Computed values

At the r²SCAN+U+rVV10 level, Rb2CrSnCl6 (C2/m) shows a size of the spin moment per chromium atom with spin-orbit interaction included of 3.46 μ_B.

According to r2SCAN meta-GGA, ScMn6Sn2Ge4 (P6/mmm) has a size of the spin moment per manganese atom with spin-orbit interaction included of 2.53 μ_B.

According to r2SCAN meta-GGA, NaOsAsO6 (C2) has a size of the spin moment per osmium atom with spin-orbit interaction included of 0.68 μ_B.

At the r2SCAN meta-GGA level, Ta2NbFe8Ga (P3m1) shows a size of the spin moment per niobium atom with spin-orbit interaction included of 0.39 μ_B and a total spin moment (SOC included) of 16.00 μB per formula unit.

According to r2SCAN meta-GGA, Ta3MoFe2 (P4/mmm) has a size of the spin moment per iron atom with spin-orbit interaction included of 1.61 μ_B.

At the r²SCAN+rVV10 level, Na2NpBr6 (P4_2/mnm) shows a size of the spin moment per neptunium atom with spin-orbit interaction included of 2.82 μ_B and a total spin moment (SOC included) of 2.88 μB per formula unit.

According to r²SCAN+rVV10, NaCmI4 (P-1) has an abs(ms) on Cm (SOC) of 6.67 μ_B.

At the r²SCAN+rVV10 level, Ag3ReBr6Cl2 (C2/m) shows a size of the spin moment per rhenium atom with spin-orbit interaction included of 1.63 μ_B and a total spin moment (SOC included) of 1.95 μB per formula unit.

According to r2SCAN meta-GGA, Fe4NiPt (Pmmm) has a size of the spin moment per iron atom with spin-orbit interaction included of 3.05 μ_B, a size of the spin moment per nickel atom with spin-orbit interaction included of 0.90 μ_B, a size of the spin moment per platinum atom with spin-orbit interaction included of 0.42 μ_B and a total spin moment (SOC included) of 12.97 μB per formula unit.

At the r²SCAN+rVV10 level, UBr3F (C2/m) shows a size of the spin moment per uranium atom with spin-orbit interaction included of 1.49 μ_B and a total spin moment (SOC included) of 1.92 μB per formula unit.

At the r²SCAN+U level, NiPaF6 (Fm-3m) shows a size of the spin moment per nickel atom with spin-orbit interaction included of 1.76 μ_B, a size of the spin moment per protactinium atom with spin-orbit interaction included of 0.76 μ_B and a total spin moment (SOC included) of 2.94 μB per formula unit.

At the r2SCAN meta-GGA level, ScCrCo2Sb2 (Pmn2_1) shows a size of the spin moment per chromium atom with spin-orbit interaction included of 2.90 μ_B and a total spin moment (SOC included) of 1.26 μB per formula unit.